Calculated properties

Randomly placed interstitial N atoms in Ir [Fm-3m] (2.9 per 100 lattice sites) was studied in LDA on PBEsol geometries, where its DOS at EF equals 0.90 states/(eV atom). a single gas-phase pair of neutral Al and Cl atoms (lowest state found, E(AB) − E(A) − E(B)) was studied in scalar-relativistic ωB97M-V (remark: not checked against measurements), where its potential energy of interaction with the atoms 0.4 Å apart equals 1081.8 eV, its potential energy of interaction with the atoms 0.45 Å apart equals 798.9 eV, its potential energy of interaction with the atoms 0.5 Å apart equals 588.7 eV, its potential energy of interaction with the atoms 0.6 Å apart equals 336.8 eV, its potential energy of interaction with the atoms 0.7 Å apart equals 206.7 eV and its potential energy of interaction with the atoms 0.8 Å apart equals 134.5 eV. Within scalar-relativistic r2SCAN, a single gas-phase pair of neutral N and Hf atoms (energetically lowest electronic state obtained) is found to have a highest occupied molecular orbital energy at a separation of 1.1 Å of -3.68 eV, a highest occupied molecular orbital energy at a separation of 1.2 Å of -3.92 eV, a highest occupied molecular orbital energy at a separation of 1.3 Å of -4.20 eV, a highest occupied molecular orbital energy at a separation of 1.4 Å of -4.50 eV and a highest occupied molecular orbital energy at a separation of 1.5 Å of -4.80 eV. Within DD-r2SCAN, the point defect V_{Si} in silicon (spin-polarized, total moment 1 μB at charge state -1 and 0 μB at charge state -2) (remark: the spin is unsure; a lower electronic state was found; such values missed their lab check) is found to have an energy released on relaxing charge state -1 from the equilibrium geometry of charge state -2 to its own of 0.21 eV and an energy released on relaxing charge state -2 from the equilibrium geometry of charge state -1 to its own of 0.40 eV. The point defect V_{Ta} in tetragonal tantalum trialuminide [I4/mmm, no. 139] (tetragonal D0_22-ordered, space group I4/mmm (No. 139)) was studied in r2SCAN (remark: this method missed its lab check on diffusion in compounds), where its effective defect formation energy in the stoichiometric compound at 300 °C equals 1.41 eV. Within LDA, a stack of α-In2Se3-type In2S3 (fourfold side down), α-In2Se3-type In2S3 (fourfold side down) and α-In2Se3-type In2S3 (fourfold side up) (bottom to top) in AbBcA BaAcB AcBbA stacking (anion positions in capital letters, lowest atomic plane first) (remark: not checked against measurements; rough, as the gap is nearly or fully closed) is found to have an interlayer distance between the facing atomic planes of layers 1 and 2 from the bottom of 2.803 Å and an interlayer distance between the facing atomic planes of layers 2 and 3 from the bottom of 2.665 Å. Within r2SCAN on PBEsol geometries, randomly placed interstitial C atoms in CoSi2 [Fm-3m] (2.9 per 100 lattice sites, begun on the site that a DFT search chose) (remark: the interstitials may not be on their most stable site) is found to have an approx. Co share of PDOS(EF) of 76 %, an approx. Si share of PDOS(EF) of 22 % and an approx. C share of PDOS(EF) of 2 %. the gas-phase dissociative ionization e⁻ + GeCl3(NH2) → GeCl3 + NH2⁺ + 2 e⁻ was studied in r2SCAN-D4//ωB97X-D3(BJ) (remark: not checked against measurements), where its thermodynamic energy threshold E_thr at 0 K equals 14.37 eV. Within ωB97M-V//ωB97X-D3(BJ), the gas-phase dissociation TiCl3(acac)⁺ → TiCl3 + acac⁺ (rearranged) (acac: acetylacetonato) (remark: not checked against measurements) is found to have a D(0 K) of 2.84 eV. the reaction Ta(N(CH3)2)5(NH2)* → Ta(N(CH3)2)5* + NH2* on N-terminated ε-TaN(10-11) was studied in harmonic transition-state theory on r2SCAN+rVV10//rev-vdW-DF2 (remark: the same calculation in rev-vdW-DF2 missed its lab check on barriers), where its log10(kf/s⁻¹) at 200 °C equals 4.2, its log10(kf/s⁻¹) at 300 °C equals 5.7, its log10(kf/s⁻¹) at 400 °C equals 6.7 and its common logarithm of the rate constant of the back reaction in s⁻¹ per site, at 300 °C and unit coverages equals -6.5. Within LAK on r2SCAN geometries, an O atom (bonded to 3 In; 3.29 Å from the defect) at an O vacancy (charge 0; the missing O was bonded to 1 In and 3 Ga; nearest metals Ga at 1.8 Å, Ga at 2.3 Å, Ga at 2.3 Å, In at 2.4 Å and Ga at 3.6 Å) in amorphous InGaZnO4 (a-InGaZnO4) (remark: such values missed their lab check; a learned potential made the glass; it may ionize in a larger cell) is found to have a ¹⁷O quadrupole coupling C_Q (eQV_zz/h) of 3.85 MHz. Within r2SCAN, the point defect P_{Si} in hexagonal tantalum disilicide [P6222, no. 180] is found to have a relaxation volume V_rel calculated with a supercell of 243 lattice sites of -1.2 Å3, a d_min(defect–Ta) of 2.56 Å and a Bader net charge of the phosphorus atom forming the defect of -1.05 e. Within ωB97M(2)//PBE0-D3(BJ), the gas-phase reaction TaH(NMe2)4 → Ta(NMe2)3 + HNMe2 (remark: not checked against measurements) is found to have a reaction enthalpy at 298 K of 232.3 kJ mol⁻¹. tricarbonyl(2,3-dimethylbutadiene)ruthenium adsorbed on Co(0001), with a full layer of H in fcc hollows (coverage 1.19 per nm², intact) was studied in r2SCAN+rVV10 (remark: not checked against measurements), where its adsorption energy (negative if bound) equals -0.67 eV. The point defect Pt_{Si} in low quartz (silica) (charge 0, spin 1, about C2 symmetry, nucleus: O with 2 Si at 1.60 to 1.61 Å, 3.99 Å from the atom with the most spin, mean of 2 alike) was studied in DD-PBE0 on HSE06 geometries, where its isotropic ¹⁷O HFCC equals -1.23 MHz, its ¹⁷O axial hyperfine parameter b with A∥ = a + 2b equals -0.82 MHz, its eQV_zz/h at the ¹⁷O nucleus equals -5.29 MHz and its net spin within the atom's Voronoi cell equals 0.007 electrons. a threefold-coordinated C atom (Si_3≡C•) near the interface of SiO2 on polar 4H-SiC faces (0.8 Å into the 4H-SiC from interface 2, the C face, (000-1), of 4H-SiC against SiO2, total charge 0, reaction: C• + H2 → C-H + H) was studied in RPBE + transition-state theory with a kT/h prefactor (remark: one path at one site in one model; the H2 is bound to the site; the released atom ends up bonded, not free; no saddle lies above both ends; the same calculation in HSE06 missed its lab check), where its decadic logarithm of the ZPVE-corrected rate constant of the reverse reaction in s⁻¹ at 125 °C equals 4.0 and its decadic logarithm of the ZPVE-corrected rate constant of the reverse reaction in s⁻¹ at 400 °C equals 7.9. Within r2SCAN+rVV10//rev-vdW-DF2, CH3O adsorbed on Ru(0001) (supercell area of 1.02 nm²) is found to have an adlayer formation energy per adsorbate at 8.8 nm⁻², from CH4(g), H2O(g) and H2(g) of 0.68 eV, an adlayer formation energy per adsorbate at 9.8 nm⁻², from CH4(g), H2O(g) and H2(g) of 0.79 eV, an adlayer formation energy per adsorbate at 10.8 nm⁻², from CH4(g), H2O(g) and H2(g) of 0.97 eV and an adlayer formation energy per adsorbate at 11.8 nm⁻², from CH4(g), H2O(g) and H2(g) of 1.12 eV. Within PBEsol on HSE06 geometries, the model's 9 In atoms bonded to two As and two O in the InAs in a stack of HfO2/In-terminated InAs(001) (remark: atoms' shifts narrowly missed their lab check; one small model of the interface) is found to have a mean initial-state In 3d core-level shift (CLS), referenced to the average BE inside the InAs of -0.27 eV, a lowest initial-state shift ΔEB of the In 3d level relative to its mean in the interior of the InAs of -0.62 eV and a highest initial-state contribution to the In 3d XPS shift from the mean line inside the InAs of 0.06 eV. TiO2 (anatase) ((112)-oriented film under +0.5% biaxial strain, space group C2/c, axes of the ideal anatase cell with a ≤ b, single domain, 0 K, constant strain) was studied in PBEsol (remark: the same calculation in r2SCAN+rVV10 missed its lab check), where its directionally averaged static relative permittivity εr equals 53.2, its static dielectric constant perpendicular to the film equals 54.2, its static εr (E ∥ a) equals 64.9, its εb(0) equals 64.9 and its c-axis static dielectric constant equals 30.0. Within rev-vdW-DF2, Si at the Rh(111)/bilayer graphene coincidence interface (1 solute atom/0.81 nm², supercell matching 13:16 surface cells, rotation θ = 13.9°, ε(graphene) = -1.6%, -1.6%) (remark: not checked against measurements; an idealized interface, with no sites tried inside the graphene) is found to have a minimum segregation energy over all sites, relative to a substitutional site in bulk Rh (negative if bound) of -0.56 eV. Within rev-vdW-DF2, SiClCH3 on the Si-terminated IrSi(011) surface (axes b < a < c) (remark: some starts fell apart, so it may be short-lived) is found to have a net charge of the adsorbed species by Bader analysis of 0.62 e, a ΔWF on adsorption, 1.57 nm² per adsorbate of -0.29 eV and a highest harmonic vibrational frequency of the adsorbate of 3025 cm⁻¹. Sc-doped rocksalt AlN with 4.17% of the cation sites substituted (0 GPa, Al46Sc2N48 quasirandom supercell, single configuration) was studied in PBEsol, where its unit-cell dimension a equals 4.068 Å. the reactant complex of the gas-phase abstraction Ru(C2H5)Cp(CO)2 + OH → Ru(CH3CH)Cp(CO)2 + H2O (doublet spin state) was studied in ωB97X-D3(BJ), where its entropy minus the summed entropies of the isolated reactants, all at 1 bar and 298 K equals -117.8 J/(mol K), its q_Hirshfeld (first reactant fragment) equals 0.03 e and its excess of spin-up over spin-down electrons on the first reactant's atoms equals 0.04. CrB-type nickel monoboride (J ∥ [100] on (011), single crystal, Fuchs-Sondheimer-type diffuse surfaces with p = 0) was studied in r2SCAN + a Boltzmann size-effect model (remark: not checked against measurements; its bulk resistivity comes from a calculation that missed its lab check), where its line resistivity at 295 K (5 nm CD, aspect ratio 1) equals 47.7 μΩ·cm, its line resistivity at 295 K (10 nm CD, aspect ratio 1) equals 29.0 μΩ·cm and its line resistivity at 295 K (20 nm CD, aspect ratio 1) equals 19.8 μΩ·cm.